Simulation summary

crystal  symmetry  theory  energy of formation [eV/atom]
orthorhombic Mo2GeSi3  Aem2, no. 39  DFT (LDA)  -0.5